HSE06 on r²SCAN geometries gives a Ga atom (bonded to 4 O; to 5 O without the defect; 2.51 Å from the defect) at interstitial H (charge -1; as a hydroxyl; nearest metals Zn at 2.4 Å, Ga at 2.5 Å, Ga at 2.5 Å, In at 2.7 Å and Zn at 3.2 Å) in amorphous form of InGaZnO4 (remark: such values missed their lab check; a learned potential made the glass; metals trap two of the electrons, and in HSE06 such forms are almost never as stable as charge +1; includes a lasting rearrangement of the glass) a ⁷¹Ga C_Q of 8.3 MHz.